GaNiRuMn in F-43m, No. 216 by DFT-HSE06 -> mean atomic volume 13.1 Å^3/atom
ZrZn2F8 in C2/m, No. 12 by PET-MAD-S 1.6 (machine-learned potential) -> lowest zone-center optical phonon frequency (negative if imaginary) 78.47 cm-1
Pt2CoO6 (11-20) in P-31m, No. 162, 10.2 Å thick film by DFT-r2SCAN -> mean NN distance 1.945 Å, film thickness t from the outermost nuclear positions 9.524 Å, minimum atomic pair distance r_min 1.823 Å
FeTi2 (110) in I4/mmm, No. 139, 8.3 Å thick film by DFT-HSE06 -> E_vac − EF 4.15 eV
AuSnAs, (11-20) film, about 8 Å thick (on the ordered crystal's own axes), with Ag for the outermost Au by DFT-PBEsol -> E_vac − EF 4.38 eV
VPt4SSe9 in P3m1, Te substituting for Se (site 8 of 9), 1 in 27 by r²SCAN+rVV10 (remark: doubtful: it includes the strain energy of another functional's geometry) -> substitution energy 0.16 eV
zinc silicate in I-42d, No. 122, Sn_Zn, 1-in-8 replacement by DFT-HSE06 (remark: doubtful: it includes the strain energy of another functional's geometry) -> substitution energy 2.35 eV
BiAg5Mg4 (110) in P4/mmm, No. 123, 7.1 Å thick film by HLE17 -> average DOS within approximately ±0.2 eV of the Fermi level 0.342 states/eV per atom
NiPt3W, (010) thin film, with a thickness of about 14 Å, orientation given in the ordered crystal's own axes by TASK -> theoretical band gap 0.00 eV
VInSe2 (11-20) in P-6m2, No. 187, 6.6 Å thick film by DFT (LDA) -> E_vac − EF 4.84 eV
Pt2Ga2Al in P-3m1, Si substituting for Ga, 1 in 18 by r²SCAN-L -> average DOS within approximately ±0.4 eV of the Fermi level 0.199 states/eV per atom
Ga5As3Se3 in Pmm2, No. 25, Ge_As (site 1 of 2), 1-in-12 replacement by r²SCAN+D3(BJ)-ATM (remark: doubtful: the moment doesn't fit the electron count, so bands are partly filled on this k-mesh) -> total magnetic moment per cell 0.778 μ_B, largest atomic spin magnetic moment 0.119 μ_B